## Ru diffusion along the coincidence interface between Rh (111) and the Al-terminated (0001) face of α-Al₂O₃, matched at 3:1 surface cells, rotated by 30°, Al2O3 strained by -2.2% and -2.2%
DFT-r2SCAN results
remark: this method missed its lab check; an idealized interface; the cell's two interfaces act on each other across the thin layer
relative energy of substitutional Ru, referenced to the most stable Ru state there: 0.00 eV